Computed values

## PbSnSSe in Cm, S_Pb× defect (site 1 of 2), 36-atom supercell
r2SCAN results
mean radial shift ⟨Δr⟩ of the defect's first neighbours (negative if inward): 0.085 Å
maximum atomic displacement in the host lattice: 1.306 Å

## NbNiSn in P6₃/mmc, V_Sn× defect, 36-atom supercell, referenced to the pure elements
LDA results
remark: doubtful: it includes the strain energy of another functional's geometry
E_form: 3.19 eV

## Ba₂LaCu₅S₆ in C2/m, N_S defect (3-fold site), 1/12 substitution
PBEsol results
remark: doubtful: it relaxed to a cell whose proportions differ from the given one's by over 8%
net spin magnetic moment per cell: 0.207 μB
largest single-site spin moment (m_max): 0.035 μB

## La₄RuZn₂ in C2/m
PBEsol results
Debye characteristic temperature from elastic data: 170.2 K